First-principles data

At the PBE+U level, TiNbO₄ (Cmmm) shows a density of states within about 0.2 eV of the Fermi level of 0.506 states/eV per atom. At the GGA-PBE level, a PtSn₄(001) slab (Ccce) (9.6 Å slab) shows a density of states within about 0.2 eV of the Fermi level of 0.537 states/eV per atom. At the revPBE level, a (001) slab of Ta (tantalum) (Pm3̄n) (5.9 Å slab) shows a density of states within about 0.2 eV of the Fermi level of 1.727 states/eV per atom. According to GGA-PBEsol, the (100) surface of TiPtSiGe (Pmn21) (7.2 Å film) has a density of states within about 0.2 eV of the Fermi level of 0.778 states/eV per atom. According to DFT-LDA, a CoPtGeSi(100) slab (P2₁) (14.3 Å slab) (remark: doubtful: the k-mesh, or the interpolation on it, may be too coarse) has a density of states within about 0.2 eV of the Fermi level of 0.544 states/eV per atom. According to r²SCAN, a TiTaSi₄(110) slab (F222) (4.1 Å slab) (remark: doubtful) has a density of states within about 0.2 eV of the Fermi level of 0.624 states/eV per atom. At the DFT-LDA level, NbWB2 (Amm2) shows a density of states within about 0.2 eV of the Fermi level of 0.365 states/eV per atom and a mean Fermi velocity of 6.004 10⁵ m/s. At the PBE+D3(BJ) level, a two-dimensional crystal of NbS₂ (niobium disulfide) (P6₃/mmc) (2-layer slab) shows a density of states within about 0.2 eV of the Fermi level of 0.830 states/eV per atom. According to DFT-LDA, a PtNi₅(110) slab (Pmmm) (8.4 Å slab) has a density of states within about 0.2 eV of the Fermi level of 1.828 states/eV per atom, a spin polarisation near the Fermi level of -79.69 % and a largest spin moment on one atom of 0.722 μB. At the PBE+D3(BJ) level, a two-dimensional crystal of NbW₃S₅Se₃ (Cm) (2-layer slab) shows a density of states within about 0.2 eV of the Fermi level of 0.365 states/eV per atom. At the DFT-LDA level, a (001) film of Mg2Zn (about 10 Å thick ({0001} on the underlying hexagonal axes), with Ag for the outermost Mg) (remark: doubtful) shows a density of states within about 0.2 eV of the Fermi level of 0.377 states/eV per atom. According to GGA-PBEsol, an AuCuSn₂(112̄0) slab (P6̄m2) (4.2 Å slab) (remark: doubtful) has a density of states within about 0.2 eV of the Fermi level of 0.414 states/eV per atom. According to GGA-PBE, a Hf₃WO₈(100) slab (Cmmm) (3.4 Å slab) has a density of states within about 0.2 eV of the Fermi level of 0.969 states/eV per atom. According to BLYP, a (110) slab of TiN (titanium nitride) (6.0 Å slab) has a density of states within about 0.2 eV of the Fermi level of 0.552 states/eV per atom. According to rev-vdW-DF2, a MnP-type palladium monosilicide(001) slab (Pnma) (12.4 Å slab) has a density of states within about 0.2 eV of the Fermi level of 0.475 states/eV per atom. According to GGA-PBE, a two-dimensional crystal of HfSeTe (P3̄m1) (2-layer slab) has a density of states within about 0.2 eV of the Fermi level of 0.225 states/eV per atom.